First-principles data

hexagonal Bi₂FeTm₆ in P6̄2m, hexagonal
functional: r²SCAN
energy of formation: -0.5 eV/atom

tetragonal PtPdS₂ in P4₂/m, tetragonal
functional: HSEsol
energy of formation: -0.6 eV/atom

rhombohedral SiC in R3̄m, rhombohedral
functional: GGA-PBE
energy of formation: -0.1 eV/atom
experiment: SiC (phase not stated): formation enthalpy = -67 kJ/mol (298 K)

orthorhombic VTaB₂ in Amm2, orthorhombic, spin polarization neglected
functional: r²SCAN
energy of formation: -0.9 eV/atom